DFT results

Calculations on the second intermediate in the aqueous cleavage of the Si-O bond of Si(NH2)3-OSiH3 (a cluster model of silicon oxynitride) by water (helped by NH3) (3 further explicit waters, etchant at 1 mol/L, associative path; at this point: adduct) with B3LYP-D4/C-PCM yield a Si–O_LG distance (LG: leaving group) of 1.732 Å.